Computed values

aqueous cleavage of the Si-Si bond of Si(OSiH3)(SiH3)(OH)-SiH3 (a cluster model of silicon with oxygen) by HF2⁻, 1 M etchant, 3 more waters treated explicitly, associative channel / ωB97M-V/SMD//B3LYP-D4 (remark: this method missed its lab check) / gas-phase electronic component of the free-energy barrier at 25 °C -109.2 kJ/mol / ΔΔG‡_solv (continuum model, 25 °C) 90.7 kJ/mol / zero-point energy contribution to the Gibbs free energy of activation at 25 °C 10.3 kJ/mol / thermal correction to ΔH‡ at 25 °C (ZPE not included) -1.6 kJ/mol / entropy term (-TΔS) of the free energy barrier at 25 °C 57.4 kJ/mol
clean Si(111)-2×2 with adatoms, band of the antisymmetric Si-H stretch of SiH2 bonded to two Si (one mode per cell) at the reacting site after the step Si2H6(g) → Si2H5* + H* (at an adatom and the nearest rest atom (bare Si and bare Si)), 1.5 nm² supercell / PBEsol (remark: the product may have lower forms) / mean length of the bonds involved in the stretch 1.504 Å
In2S3 monolayer (α-In2Se3 prototype), at -1% biaxial strain, in a form with sixfold metals and the middle anion moved towards a lower metal, on the polar form's lattice / PBEsol (remark: not checked against measurements) / total energy referenced to the polar state -55.65 meV per 5-atom cell
gas-phase adduct of CuCl with CH3CH2I preceding oxidative addition to form Cu(C2H5)ClI, singlet state / ωB97M-V//ωB97X-D3(BJ) (remark: not checked against measurements) / enthalpy relative to the separated reactants at 298 K -113.5 kJ/mol
amorphous Al2O3/amorphous InGaZn4O7 heterostructure, Zn atom (bonded to 3 O at 1.97 to 2.09 Å and 1 C at 2.04 Å; bonded to the added C; 3.8 Å into the amorphous InGaZn4O7 from the interface) at C on O's site with added H (charge 0; spin moment 1 μB; 1.4 Å into the amorphous InGaZn4O7 from the interface) in a stack / HSE06 ΔSCF (remark: atoms' shifts narrowly missed their lab check; one small model of the interface; the mean of any spin-split line; includes a wider rearrangement of the stack; a lower structure may be missing) / ΔE_B(Zn 2p) referenced to the average line position inside the a-InGaZn4O7 layer without the defect -0.19 eV
Nd-substituted m-phase ZrO2 (P21/c) with a Nd cation fraction of 6.25% and a compensating O-vacancy fraction of 1.56%, film constrained in plane to the (001) net of the polar phase, biaxially strained by +2%, own lowest-energy orientation, alloy modeled by one Zr30Nd2O63 SQS / HSE06 on r2SCAN+rVV10 geometries (remark: not checked against measurements; 4f levels left out) / theoretical bandgap (counting any defect levels) 4.9 eV
bare Cu(111), HfCl4 adsorbed on a full inhibitor layer of (dimethylamino)dimethyl(octyl)silane (bound by SiMe2(nOct)(NMe2) → SiC12H28N* + ½ H2; 1.3 per nm²), less one molecule per cell,, 1.48 nm² cell / transition-state theory on optB88-vdW//r2SCAN+rVV10 (remark: not checked against measurements; with estimated vibrations) / E_a(molecular desorption, 250 °C) in the Arrhenius rate law 1.30 eV / log10[k_des,mol (s⁻¹)] at 150 °C 1.4 / log10[k_des,mol (s⁻¹)] at 250 °C 4.3 / log10[k_des,mol (s⁻¹)] at 350 °C 6.3
zincblende InP, indium-site iridium, net magnetization 2 μB (q = 0), 3 μB (q = -1) / r2SCAN (remark: the spin is unsure; such values missed their lab check) / energy released on relaxing charge state 0 from the equilibrium geometry of charge state -1 to its own 0.14 eV / Huang–Rhys factor S for relaxation in charge state 0 from the geometry of charge state -1 9.0 / accepting-mode phonon energy ħΩ for charge state 0, along the 0/-1 configuration coordinate 13 meV / energy released on relaxing charge state -1 from the equilibrium geometry of charge state 0 to its own 0.14 eV / Huang–Rhys factor S for relaxation in charge state -1 from the geometry of charge state 0 9.1 / accepting-mode phonon energy ħΩ for charge state -1, along the 0/-1 configuration coordinate 14 meV
alpha-quartz SiO2 (space group P3221), silicon-site gold, -2 charge state, S = 1/2, symmetry close to C1 / PBEsol on HSE06 geometries / net unpaired spin on all gold atoms combined 0.53 electrons / net unpaired spin on all oxygen atoms combined 0.45 electrons / net unpaired spin on all silicon atoms combined 0.02 electrons
post-reactive complex for ZrF4 + AlCl3 → ZrClF3 + AlCl2F (ligand exchange, gas phase), singlet state / PBE0-D3(BJ)//ωB97X-D3(BJ) (remark: not checked against measurements) / enthalpy relative to the separated reactants at 298 K -139.8 kJ/mol
*N(CH3)3 → *CH3N(CH2)CH3 + *H on the Al/Co-terminated CoAl(110) facet / harmonic transition-state theory on optB88-vdW//rev-vdW-DF2 (remark: the same calculation in rev-vdW-DF2 missed its lab check on barriers) / log10 k_f(200 °C) in s⁻¹ 6.5 / log10 k_f(300 °C) in s⁻¹ 7.5 / log10 k_f(400 °C) in s⁻¹ 8.2 / 300 °C reverse rate constant per site at unit coverages, log10(k/s⁻¹) 4.3 / common logarithm of the reaction probability per molecule striking the surface from the gas at 300 °C -1.0
N on Se's site in free-standing monolayer 2H-MoSe2 / dielectric-dependent range-separated hybrid r2SCAN / most positive stable charge state 1 e / minimum stable charge state -1 e
gaseous WSCl2, name: dichlorosulfidotungsten / CCSD(T)//ωB97X-D3(BJ) (remark: not checked against measurements; a ground state's spin is unsure) / vertical ionisation energy (VIE) 8.45 eV / adiabatic ionization energy 8.25 eV / VEA 2.04 eV / EA_ad 2.11 eV / anion vertical electron detachment energy (VEDE) 2.15 eV
cassiterite (SnO2), aluminum–fluorine complex (Al_Sn–F_O), most stable geometry for each charge state / HSE06 (remark: not checked against measurements) / ΔE_f (q = 0) at a hydrostatic volume change ΔV/V_0 = -1.5% -137 meV / ΔE_f (q = 0) at a hydrostatic volume change ΔV/V_0 = +1.5% 122 meV / formation energy at -2% (001) biaxial strain relative to the unstrained crystal, q = 0 -188 meV / formation energy at +2% (001) biaxial strain relative to the unstrained crystal, q = 0 89 meV / ΔE_f (q = 0) at -1% strain under uniaxial stress along [100] -15 meV / ΔE_f (q = 0) at +1% strain under uniaxial stress along [100] 14 meV
dissociative electron capture by gaseous RuH2F2 to give RuHF2⁻ and atomic hydrogen / r2SCAN-D4//ωB97X-D3(BJ) (remark: not checked against measurements) / thermodynamic threshold energy at 0 K 0.69 eV
amorphous Ga-Zn mixed oxide with a molar Ga-to-Zn ratio of 5:1, O atom (bonded to 3 Ga; 2.64 Å from the defect) at interstitial H (charge +1; as a hydroxyl; nearest metals Ga at 2.4 Å, Ga at 2.6 Å, Ga at 2.6 Å, Ga at 2.8 Å and Ga at 3.4 Å) / LAK on r2SCAN geometries (remark: such values missed their lab check; a learned potential made the glass; includes a lasting rearrangement of the glass) / C_Q(¹⁷O) 4.78 MHz